RPBE ΔSCF on r2SCAN+rVV10 geometries run on bare Cu(111), B atom (in BH2; bonded to 2 H, and to 3 Cu of the surface) of the adsorbed product of the step BH3 → BH2* + H*, coverage 1.14 per nm² (remark: its lab check passed, but had no case like this; the product may have lower forms) finished: B 1s core-level binding energy relative to EF (calibrated against one experimental peak) = 188.33 eV